Calculated properties

optB86b-vdW gives Ru₂Si₂U in No. 139 a ΔHf of -0.6 eV atom⁻¹.